formula & space group & case & theory & remark & result & lab value \\
\hline
TaRh & P4/mmm & on the lattice of TaPt & MS2 & - & DOS within ~0.2 eV of EF 0.825 states/eV per atom; Fermi-surface average of vF 6.288 10⁵ m/s & - \\
KNaLi2Se2 & P4mm, No. 99 & - & LDA & doubtful & hole effective mass mh* harmonically averaged over directions 0.659 mₑ & - \\
BaSrAl2Ga2O8 & P-3, No. 147 & - & r²SCAN & - & ⟨ε∞⟩ 3.069; zero-frequency electronic refractive index (directional average) 1.752; optical anisotropy Δn (ne − no) -0.044 & - \\
IrSiTe & P21/c & - & r²SCAN & - & unit-cell edge length a 6.358 angstrom; length of lattice vector b 6.290 angstrom; lattice parameter c 6.362 angstrom; density 9.905 g/cm3; average nearest-neighbor distance ⟨dNN⟩ 2.464 angstrom; angle β between the conventional lattice vectors a and c 113.5 degrees & - \\
BeInAlSe4 & I-4 & - & r²SCAN & - & density 4.599 g/cm3; average nearest-neighbor distance ⟨dNN⟩ 2.330 angstrom; unit-cell edge length a 5.576 angstrom; lattice parameter c 10.84 angstrom; mean bond length between the Be site and its 4 nearest neighbours 2.261 angstrom & - \\
HgGa4P4Te & R3m, No. 160 & -3.6% biaxial strain parallel to (0001), zero out-of-plane strain & PET-OMat-S (machine-learned potential) & without LO-TO splitting & highest-frequency Γ mode without LO–TO splitting 385 cm-1 & - \\
TiPtTe4 & P-3m1, No. 164 & - & rVV10 & - & cell volume per atom 27.8 Å3/atom & - \\
Sc6InGa2S3 & C2/m, No. 12 & - & LDA & doubtful: it includes the strain energy of another functional's geometry & formation energy -1.32 eV atom⁻¹ & - \\
Ti5Pd & P4/mmm, No. 123 & - & PET-OMAD-S (machine-learned potential) & doubtful: it relaxed to a cell whose proportions differ from the given one's by over 8% & formation energy -0.20 eV atom⁻¹ & - \\
In4NP2As & R3m, No. 160 & pressure: 2 GPa & r²SCAN & - & DOS within ~0.2 eV of EF 0.063 states/eV per atom & - \\
MnV4W & F-43m, No. 216 & - & HSE06 & - & calculated E_gap 0.00 eV & - \\
Y4HfZrN6 & C2/m, No. 12 & - & HSE06 & - & DOS within ~0.4 eV of EF 0.161 states/eV per atom; G_Hill 153.6 GPa; VRH Young's modulus 368.5 GPa; largest normal-mode wavenumber at the simulation cell's Brillouin-zone center 583.1 cm-1; mixing energy relative to Y2HfN3 and Y2ZrN3 in the Immm structure -0.607 meV per atom; polycrystalline Poisson's ratio ν (Hill average) 0.200 & - \\
Mg4ZnO5 & I4/m, No. 87 & +1.5% biaxial strain parallel to (100), zero out-of-plane strain & PBEsol & - & strain energy per atom 4.652 meV per atom; mean in-plane normal stress in the tension-positive convention 5.474 GPa & - \\
BeCd3ZnTe5 & R3m & - & PBEsol & - & average electron effective mass 0.09 mₑ & - \\
zinc-blende BP & F-43m & -0.8% uniaxial strain along [001] & optB88-vdW & - & calculated E_gap 1.31 eV & unstrained BP (F-43m): band gap = 2.1 eV \\
CaSnSSe & Pmm2, No. 25 & lattice parameters set to SrSnSSe values & optB88-vdW & - & calculated direct gap Eg,dir 0.692 eV & - \\